Calculated properties

compound & symmetry & method & remark & result & experiment \\
\hline
wurtzite boron phosphide & - & PBEsol & - & directional harmonic mean hole mass ⟨1/m$_{h}$*⟩⁻¹ 0.361 m_e; Voigt–Reuss–Hill shear modulus 164.0 GPa; polycrystalline Young's modulus (Hill) 372.2 GPa; c$_{11}$ 413.1 GPa; c$_{12}$ 63.04 GPa & BP (F-43m): shear modulus 136 GPa, Young's modulus 324 GPa \\
GaCu$_{2}$ScO$_{4}$ & C2/m & mBJ & doubtful & directional harmonic mean hole mass ⟨1/m$_{h}$*⟩⁻¹ 4.359 m_e & - \\